Crystal & Symmetry & Case & Method & Remark & ΔE$_{f}$ relative to the most stable O site (Al-rich limit set by E$_{f}$ = 0 for a native defect) [eV] & ΔE$_{f}$ relative to the most stable O site (Sc-rich limit set by E$_{f}$ = 0 for a native defect) [eV] & Formation energy relative to the most stable O site, at the midpoint of the chemical potential range [eV] \\
\hline
Al$_{3}$Sc & Pm-3m, cubic & O in an interstitial position paired with a Sc vacancy & RPBE & not checked against measurements & 0.00 & 2.00 & 0.89 \\